Nb2NaRbSe4 [R3m] by HSE => N_v*K* (electrons, HSE06) 7.9, minimum eigenvalue of the electron effective mass tensor at the HSE06 level 0.53 mₑ, HSE06 conduction-band effective mass in the heavy-mass direction 1.19 mₑ, minimum same-k energy spacing from the lowest conduction band to the next near the conduction band minimum in HSE06 0.03 eV, assured HSE06 conduction-band complexity factor 4.1, assured electron density-of-states effective mass (HSE06) 1.51 mₑ
GeSb2I2 [R-3m] by HSE => N_v*K* (electrons, HSE06) 6.7, minimum eigenvalue of the electron effective mass tensor at the HSE06 level 0.23 mₑ, HSE06 conduction-band effective mass in the heavy-mass direction 0.26 mₑ, minimum same-k energy spacing from the lowest conduction band to the next near the conduction band minimum in HSE06 0.46 eV, assured HSE06 conduction-band complexity factor 5.2, assured electron density-of-states effective mass (HSE06) 0.69 mₑ
TiLi2S3 [C2/m] by HSE => N_v*K* (electrons, HSE06) 2, minimum eigenvalue of the electron effective mass tensor at the HSE06 level 0.45 mₑ, HSE06 conduction-band effective mass in the heavy-mass direction 6.49 mₑ, minimum same-k energy spacing from the lowest conduction band to the next near the conduction band minimum in HSE06 0.28 eV, assured HSE06 conduction-band complexity factor 2, assured electron density-of-states effective mass (HSE06) 1.52 mₑ
AlB4P4N [R3m] by HSE => N_v*K* (electrons, HSE06) 8.9, minimum eigenvalue of the electron effective mass tensor at the HSE06 level 0.36 mₑ, HSE06 conduction-band effective mass in the heavy-mass direction 0.42 mₑ, minimum same-k energy spacing from the lowest conduction band to the next near the conduction band minimum in HSE06 0.34 eV, assured HSE06 conduction-band complexity factor 8.9, assured electron density-of-states effective mass (HSE06) 1.71 mₑ
InSiAsS [R3m] by HSE => N_v*K* (electrons, HSE06) 5.7, minimum eigenvalue of the electron effective mass tensor at the HSE06 level 0.28 mₑ, HSE06 conduction-band effective mass in the heavy-mass direction 0.64 mₑ, minimum same-k energy spacing from the lowest conduction band to the next near the conduction band minimum in HSE06 0.49 eV, assured HSE06 conduction-band complexity factor 5, assured electron density-of-states effective mass (HSE06) 1.03 mₑ
tetragonal zirconium oxide sulfide [P4/nmm] by HSE => N_v*K* (electrons, HSE06) 1.1, minimum eigenvalue of the electron effective mass tensor at the HSE06 level 0.32 mₑ, HSE06 conduction-band effective mass in the heavy-mass direction 0.76 mₑ, minimum same-k energy spacing from the lowest conduction band to the next near the conduction band minimum in HSE06 0.94 eV, assured HSE06 conduction-band complexity factor 1.1, assured electron density-of-states effective mass (HSE06) 0.43 mₑ
Be3Sn2P4Se [I-4m2] by HSE => N_v*K* (electrons, HSE06) 2.6, minimum eigenvalue of the electron effective mass tensor at the HSE06 level 0.49 mₑ, HSE06 conduction-band effective mass in the heavy-mass direction 0.51 mₑ, minimum same-k energy spacing from the lowest conduction band to the next near the conduction band minimum in HSE06 0.17 eV, assured HSE06 conduction-band complexity factor 2.6, assured electron density-of-states effective mass (HSE06) 0.95 mₑ
CuSiPS [R3m] by HSE => N_v*K* (electrons, HSE06) 8.3, minimum eigenvalue of the electron effective mass tensor at the HSE06 level 0.24 mₑ, HSE06 conduction-band effective mass in the heavy-mass direction 2.07 mₑ, minimum same-k energy spacing from the lowest conduction band to the next near the conduction band minimum in HSE06 0.78 eV, assured HSE06 conduction-band complexity factor 8.3, assured electron density-of-states effective mass (HSE06) 1.41 mₑ